orthorhombic SnS(100) deposited on tetragonal AlInAs2(100) [zincblende (110)] by r2SCAN+rVV10 → work of separation 0.46 J m⁻², closest atomic contact across the interface 2.26 Å, interface dipole (ID) -0.88 eV